Calculated properties

## monoclinic CaMn2Bi2(0 0 1) in P21/m, Bi-terminated, with Mn beneath, from the bulk band edges
HSE06 results
electron affinity: 4.17 eV

## monoclinic dilithium naphthalenedicarboxylate(1 1 1) in P21/c, terminated by O (out of HC3O), with 2 H, HC3 (out of HC3O) and H beneath, from the bulk band edges
HSE06 results
electron affinity: 3.35 eV